Calculated properties

PBEsol+SOC predicts that Hf substituting for Np in Np2Pt2In in P4/mbm (1 in 12) (remark: not the ground state) has a near-Fermi-level density of states (DOS, window half-width ≈ 0.4 eV) of 2.188 states/eV per atom, a total spin moment per cell of 33.69 Bohr magnetons, a largest local spin magnetic moment μ_spin of 3.027 Bohr magnetons and a highest atom-resolved orbital moment mL in absolute value of 3.130 Bohr magnetons.
DFT-PBEsol gives a neutral Ti vacancy (site 3 of 3) in trigonal Ti2S3 (titanium sesquisulfide) in P-31c, #163 (40 atoms/cell) a near-Fermi-level density of states (DOS, window half-width ≈ 0.4 eV) of 0.553 states/eV per atom.
HSE12 predicts that Nb9Te16Se2 in Cm (far pair) has a near-Fermi-level density of states (DOS, window half-width ≈ 0.4 eV) of 0.310 states/eV per atom.
DFT-PBEsol predicts that a neutral Sn vacancy (3-fold site) in triclinic Ca3 Pd2 Sn3 in P-1, #2 (32 atoms/cell) has a near-Fermi-level density of states (DOS, window half-width ≈ 0.4 eV) of 0.431 states/eV per atom.
vdW-DF2 gives orthorhombic Ge3 Pd2 in Pnma, #62 a near-Fermi-level density of states (DOS, window half-width ≈ 0.4 eV) of 0.271 states/eV per atom.
DFT-r2SCAN gives Sc substituting for Pt in L12 TiPt3 in Pm-3m (16.7% Sc) a near-Fermi-level density of states (DOS, window half-width ≈ 0.4 eV) of 0.824 states/eV per atom.
HISS predicts that a neutral native Sn interstitial in rhombohedral Ni2 Pt1 Sn4 in R-3m, #166 (28 atoms/cell) has a near-Fermi-level density of states (DOS, window half-width ≈ 0.4 eV) of 0.265 states/eV per atom.
WC gives NbIr3 in Pm-3m a near-Fermi-level density of states (DOS, window half-width ≈ 0.4 eV) of 0.451 states/eV per atom.
TM predicts that P substituting for C in Sc5C in R-3m (1 in 4) has a near-Fermi-level density of states (DOS, window half-width ≈ 0.4 eV) of 1.335 states/eV per atom.
DFT-PBEsol predicts that Pd2Au2Bi in P4/mbm has a near-Fermi-level density of states (DOS, window half-width ≈ 0.4 eV) of 0.457 states/eV per atom.
r2SCAN+D3(BJ)-ATM predicts that triclinic C1 N3 Zr4 in P-1, #2 has a near-Fermi-level density of states (DOS, window half-width ≈ 0.4 eV) of 0.283 states/eV per atom.
DFT-r2SCAN gives orthorhombic ordered MgHf1.5Zr0.5In in Fmmm, #69 a near-Fermi-level density of states (DOS, window half-width ≈ 0.4 eV) of 0.759 states/eV per atom and a ΔH_mix relative to MgZr2In (P4/mmm) and MgHf2In (P4/mmm) of -0.943 meV per atom.
v2-sregTM gives Mg3Au2In in Pmc21 a near-Fermi-level density of states (DOS, window half-width ≈ 0.4 eV) of 0.297 states/eV per atom.
DFT-PBEsol predicts that neutral antisite N on the C sublattice (next to 5 Hf and 1 Ta) in monoclinic C3 Hf4 N2 Ta1 in Cm, #8 (30 atoms/cell) has a near-Fermi-level density of states (DOS, window half-width ≈ 0.4 eV) of 0.257 states/eV per atom.
DFT-PBEsol predicts that a Zn substitutional on Cu in tetragonal Al5 Cu1 Hf1 in P4/mmm, #123 (substitution level 1/4) has a near-Fermi-level density of states (DOS, window half-width ≈ 0.4 eV) of 0.443 states/eV per atom.
DFT-r2SCAN predicts that a Nb substitutional on vanadium in hexagonal Rh6 V1 W1 in P-6m2, #187 (substitution level 1/6) has a near-Fermi-level density of states (DOS, window half-width ≈ 0.4 eV) of 0.666 states/eV per atom.
SCAN+rVV10 predicts that Si substituting for Ga in UPtGa in P-62m (16.7% Si) has a near-Fermi-level density of states (DOS, window half-width ≈ 0.4 eV) of 1.676 states/eV per atom, a spin polarization around the Fermi energy of 75.04 %, a total spin moment per cell of 13.3 Bohr magnetons and a largest local spin magnetic moment μ_spin of 2.142 Bohr magnetons.
DFT (LDA) predicts that a Sb substitutional on As in rhombohedral ordered AlP0.5As0.5 in R-3m, #166 (Sb doping level: 5.56%) has a near-Fermi-level density of states (DOS, window half-width ≈ 0.4 eV) of 0.309 states/eV per atom.
vdW-DF-C09 predicts that neutral antisite Mn on the Au sublattice (site 6 of 7) in orthorhombic Au14 Ge1 Mn1 in Amm2, #38 (32 atoms/cell) has a near-Fermi-level density of states (DOS, window half-width ≈ 0.4 eV) of 0.391 states/eV per atom, a spin polarization around the Fermi energy of -14.80 %, a total spin moment per cell of 12.45 Bohr magnetons and a largest local spin magnetic moment μ_spin of 4.217 Bohr magnetons.
DFT-PBEsol gives an Ag substitutional on Mg in tetragonal La1 Mg1 Pt1 in P4/nmm, #129 (substitution level 1/8) a near-Fermi-level density of states (DOS, window half-width ≈ 0.4 eV) of 0.624 states/eV per atom.
DFT-r2SCAN gives a P substitutional on S (next to 1 Cu and 3 Rh) in rhombohedral Cu3 Rh3 S8 in R-3m, #166 (P doping level: 3.12%) a near-Fermi-level density of states (DOS, window half-width ≈ 0.4 eV) of 0.575 states/eV per atom.
r2SCAN-L predicts that a neutral La vacancy in rhombohedral La2 Ru1 Zn3 in R-3m, #166 (24 atoms/cell) has a near-Fermi-level density of states (DOS, window half-width ≈ 0.4 eV) of 0.652 states/eV per atom.
WC gives neutral antisite Sc on the Zn sublattice in trigonal Cu1 Sc3 Si2 Zn3 in P31m, #157 (27 atoms/cell) a near-Fermi-level density of states (DOS, window half-width ≈ 0.4 eV) of 0.425 states/eV per atom.
DFT-PBEsol predicts that an As substitutional on Sn in cubic Sn1 Zr3 in Pm-3m, #221 (substitution level 1/8) has a near-Fermi-level density of states (DOS, window half-width ≈ 0.4 eV) of 1.137 states/eV per atom.
vdW-DF3-opt1 predicts that tetragonal Au12 In1 Pd3 in P4/mmm, #123 has a near-Fermi-level density of states (DOS, window half-width ≈ 0.4 eV) of 0.315 states/eV per atom.
optPBE-vdW predicts that Ge substituting for Sb in CuSbAs2 in I-42d (1 in 8) has a near-Fermi-level density of states (DOS, window half-width ≈ 0.4 eV) of 0.208 states/eV per atom.
DFT-r2SCAN gives Ni substituting for Fe in MnFeCo2 in P4/mmm (25% Ni) a near-Fermi-level density of states (DOS, window half-width ≈ 0.4 eV) of 0.543 states/eV per atom, a spin polarization around the Fermi energy of -14.87 %, a total spin moment per cell of 35.41 Bohr magnetons and a largest local spin magnetic moment μ_spin of 3.254 Bohr magnetons.
r2SCAN+SOC gives a neutral Mg vacancy in trigonal Ag1 Cu1 Ir1 Mg3 Y3 in P3, #143 (27 atoms/cell) a near-Fermi-level density of states (DOS, window half-width ≈ 0.4 eV) of 0.697 states/eV per atom.
DFT-PBEsol gives Fe11Ni2Co2Pt in Pmmm (far pair) a near-Fermi-level density of states (DOS, window half-width ≈ 0.4 eV) of 0.948 states/eV per atom, a spin polarization around the Fermi energy of -49.02 %, a total spin moment per cell of 34.48 Bohr magnetons and a largest local spin magnetic moment μ_spin of 2.733 Bohr magnetons.
DFT-PBEsol gives an Au substitutional on Ag (next to 6 Ag and 6 Co) in triclinic Ag3 Co5 in P1, #1 (substitution level 1/12) a near-Fermi-level density of states (DOS, window half-width ≈ 0.4 eV) of 1.111 states/eV per atom, a spin polarization around the Fermi energy of -72.01 %, a total spin moment per cell of 33.78 Bohr magnetons and a largest local spin magnetic moment μ_spin of 1.756 Bohr magnetons.
HISS gives L12 Ni3Sn a near-Fermi-level density of states (DOS, window half-width ≈ 0.4 eV) of 0.421 states/eV per atom.
DFT-PBEsol predicts that a neutral Pt vacancy (11-fold site) in CrPt5P in P4/mmm (28-atom cell) has a near-Fermi-level density of states (DOS, window half-width ≈ 0.4 eV) of 0.733 states/eV per atom, a spin polarization around the Fermi energy of 67.20 %, a total spin moment per cell of 12.8 Bohr magnetons and a largest local spin magnetic moment μ_spin of 3.032 Bohr magnetons.